Simulation summary

According to r2SCAN ΔSCF on r2SCAN+rVV10 geometries, a surface Al atom (bonded to 3 O, and to Cl of the adsorbate; 0.4 Å above the adsorbate-free surface's top heavy atom; one of 2 alike) beside intact adsorbed AlMeCl2 on bare (0001) surface of α-Al<sub>2</sub>O<sub>3</sub> (areal coverage of 0.73 per square nanometer) (remark: its lab check passed, but had no case like this; its calibration, in a metal, may not carry over) has a binding energy E<sub>b</sub> of the aluminum 2p3/2 level with respect to the vacuum level of the surface without adsorbates (calibrated to one measured line) of 79.09 eV.

According to r2SCAN with HSE06 band edges, Pt on Zr's site in Pb2ZrTiO6 [R3m] (remark: a further charge may be stable) has a maximum stable charge state, q<sub>max</sub> of 3 e and a minimum stable charge q<sub>min</sub> of -4 e.